Computed values

Cs3ScO3 (P21/c) by r2SCAN+rVV10 → nearest neighbours (Sc–O) 1.95 Å, nearest neighbours (Cs–O) 2.85 Å
BaAlNbO5 (C2/c) by r2SCAN → nearest neighbours (Al–O) 1.78 Å, nearest neighbours (Nb–O) 1.95 Å, nearest neighbours (Ba–O) 2.59 Å
BaSr (No. 187) by r2SCAN → nearest neighbours (Ba–Sr) 4.42 Å
SrEuTcH6 (F-43m) by r2SCAN → nearest neighbours (Tc–H) 1.78 Å, nearest neighbours (Eu–H) 2.67 Å, nearest neighbours (Sr–H) 2.67 Å
ZrNi₄Al₃ (No. 166) by r2SCAN → nearest neighbours (Ni–Al) 2.33 Å, nearest neighbours (Zr–Ni) 2.72 Å
niobium digermanide (No. 139) by r2SCAN → nearest neighbours (Nb–Ge) 2.77 Å
RbAg₂Hg₂F₇ (No. 71) by r2SCAN → nearest neighbours (Hg–F) 2.24 Å, nearest neighbours (Ag–F) 2.36 Å, nearest neighbours (Rb–F) 2.99 Å
La4Ir2Zn (Cm) by r2SCAN → nearest neighbours (La–Ir) 2.85 Å, nearest neighbours (Ir–Zn) 2.90 Å, nearest neighbours (La–Zn) 3.06 Å
C14H15ClHg2I2N2OS (P-1) by r2SCAN+rVV10 → nearest neighbours (N–Hg) 2.38 Å, nearest neighbours (Hg–I) 2.72 Å
K₅Ni₃N₃ (No. 189) by r2SCAN → nearest neighbours (Ni–N) 1.72 Å, nearest neighbours (K–N) 2.85 Å
K₂Ca₂BiSb (No. 99) by r2SCAN+rVV10 → nearest neighbours (Ca–Sb) 3.15 Å, nearest neighbours (Ca–Bi) 3.19 Å, nearest neighbours (K–Bi) 3.53 Å, nearest neighbours (K–Sb) 3.54 Å
MgFeRh₂ (No. 225) by r2SCAN → nearest neighbours (Fe–Rh) 2.62 Å, nearest neighbours (Mg–Rh) 2.62 Å
Ba₆Ti₅OS₁₅ (No. 20) by r2SCAN → nearest neighbours (Ti–O) 1.85 Å, nearest neighbours (Ti–S) 2.27 Å, nearest neighbours (Ba–S) 3.15 Å
K₂CdUTe₄ (No. 10) by r2SCAN+rVV10 → nearest neighbours (Cd–Te) 3.02 Å, nearest neighbours (U–Te) 3.07 Å, nearest neighbours (K–Te) 3.42 Å
Rh₄PdZn₅ (No. 123) by r2SCAN → nearest neighbours (Rh–Zn) 2.57 Å, nearest neighbours (Pd–Zn) 2.63 Å
Ni2Ge (P-3m1) by r2SCAN → nearest neighbours (Ni–Ge) 2.35 Å
Zr₆AgAs₂ (No. 189) by r2SCAN → nearest neighbours (Zr–Ag) 2.73 Å, nearest neighbours (Zr–As) 2.81 Å
NaBa₂AgO₄ (No. 123) by r2SCAN → nearest neighbours (Ag–O) 2.02 Å, nearest neighbours (Na–O) 2.26 Å, nearest neighbours (Ba–O) 2.82 Å
C₁₄H₁₀ClN₃O₄ (No. 2) by r2SCAN+rVV10 → nearest neighbours (H–N) 1.02 Å, nearest neighbours (C–H) 1.08 Å, nearest neighbours (C–O) 1.23 Å, nearest neighbours (O–N) 1.23 Å, nearest neighbours (C–C) 1.38 Å, nearest neighbours (C–Cl) 1.74 Å
CaNiMnO(PO₄)₂ (No. 62) by r2SCAN+U → nearest neighbours (P–O) 1.51 Å, nearest neighbours (Mn–O) 1.73 Å, nearest neighbours (Ni–O) 2.04 Å, nearest neighbours (Ca–O) 2.24 Å
SrLa₄Y₃Se₈ (No. 166) by r2SCAN+rVV10 → nearest neighbours (Y–Se) 2.90 Å, nearest neighbours (Sr–Se) 2.97 Å, nearest neighbours (La–Se) 2.99 Å
Cs₃La₂PuSe₆ (No. 12) by r2SCAN+rVV10 → nearest neighbours (Pu–Se) 2.96 Å, nearest neighbours (La–Se) 3.03 Å, nearest neighbours (Cs–Se) 3.60 Å
BaNiCu (No. 11) by r2SCAN+rVV10 → nearest neighbours (Ni–Cu) 2.35 Å, nearest neighbours (Ba–Ni) 2.92 Å
BaPt₄Ga₂ (No. 136) by r2SCAN → nearest neighbours (Pt–Ga) 2.57 Å, nearest neighbours (Ba–Ga) 3.09 Å